Simulation summary

Compound	Symmetry	System	Method	Remark	Result
Ga5U3	Cmmm	Ge_Ga (site 2 of 3), 10% Ge substitution	PBEsol	-	lattice constant a 7.991 Å; lattice constant b 9.055 Å; lattice constant c 3.920 Å; mean distance from the doped site to its 12 nearest neighbours 2.958 Å; change in volume per atom 0.675 %
W2Mo3S2Se8	-	sheet	HSE06	-	calculated widest gap near the Fermi level 2.008 eV; calculated gap between filled and empty levels 2.008 eV
In4AlGaP3Sb3	Pmm2	-	TM	-	energy of mixing from GaAl5P3Sb3 and GaIn5P3Sb3 in the Pmm2 structure -6.971 meV/atom
ZnSnSSe	P3m1	freestanding sheet, 1 layer thick	rVV10	-	cleavage energy 0.34 J/m2
ordered Zr0.25Ti0.75Ge0.75Si1.25	P2	Al_Ge (next to 2 Ge, 7 Si, 3 Ti and 2 Zr), 1/9 substitution	LDA	-	density of states within about 0.4 eV of the Fermi level 0.406 states/eV per atom
YTaN2	R-3m	O substituting for N, 1 in 14	LDA	doubtful: it includes the strain energy of another functional's geometry	substitution energy -1.61 eV
Sc4CSb2	I4/mmm	V_Sc^{0} (14-fold site), supercell of 35 atoms	r²SCAN	-	largest shift of a host atom 0.163 Å
Ni4TiP2	P4_2/mnm	-	SOGGA	doubtful: it includes the strain energy of another functional's geometry	energy of formation -0.81 eV/atom
ScGeO	-	(100)-oriented film, ~7 Å thick, indexed on the ordered crystal's axes, outermost Sc replaced by Bi	HSE06	doubtful	work function 4.30 eV
GaRhSr2 (11-20)	R3m	6.4 Å slab	PBEsol	-	work function 2.98 eV
Ti2NiO5	Cmcm	-	r²SCAN	doubtful	mean electron mass 2.10 m_e
FeSrBa2O6 (100)	I4/m	11.8 Å slab	r²SCAN	-	calculated band gap 0.71 eV
chalcopyrite AgGaS2	I-42d	(110) surface, 12.0 Å film	PBEsol	-	surface energy 0.42 J/m2
Sn2AlPd6	P-62m	Zn_Sn, 25% Zn substitution	HSE12s	-	density of states within about 0.4 eV of the Fermi level 0.289 states/eV per atom
SnGaCo	F-43m	Cu_Ga, 1/8 substitution	LDA	-	substitution energy 0.82 eV
GaScY (100)	P4/nmm	8.5 Å slab	r²SCAN	-	density of states within about 0.2 eV of the Fermi level 1.141 states/eV per atom
Pt2Ca5	P-1	Sc_Ca (10-fold site), 1/20 substitution	r²SCAN	-	density of states within about 0.4 eV of the Fermi level 0.574 states/eV per atom
AlB2N3	P6_3mc	Si_Al, 12.5% Si substitution	r²SCAN	-	net spin moment of the cell 1 μB; largest spin moment on one atom 0.046 μB
Pd5Y2Si2	P4/mmm	Ar_i^{0}, supercell of 36 atoms	r²SCAN	-	largest shift of a host atom 0.484 Å
ordered Cd0.2Zn0.8O	I-4m2	Cu_Cd, 1/5 substitution	MACE-MPA-0 (machine-learned potential)	-	substitution energy 1.20 eV
GaCo8	I4/mmm	-	PBEsol	-	lattice constant a 7.417 Å; lattice constant c 3.487 Å
Al5Ni2Pt2Rh	P4/mmm	-	SOGGA	-	calculated band gap 0.00 eV
RuYb2H6	Fm-3m	He_i^{0}, relative to the pure elements, supercell of 36 atoms	r²SCAN	-	defect formation energy 1.09 eV
BaPt2InSn	P-1	neutral Sn-on-In antisite, 30-atom cell	PBEsol	-	density of states within about 0.4 eV of the Fermi level 0.537 states/eV per atom